Computed values

Formula & Space group & Case & Method & Computed widest band gap in the vicinity of the Fermi level [eV] & Computed electronic gap between occupied and empty levels [eV] \\
\hline
ordered In$_{0.75}$Al$_{0.25}$N & P3m1 & - & PBEsol & 0.219 & 0.219 \\
Cd$_{2}$HgS$_{3}$ & I-4m2 & neutral Hg self-interstitial, (001)-oriented, in-plane biaxial strain of +1%, supercell size 30 atoms & HSE06 & 1.083 & 1.083 \\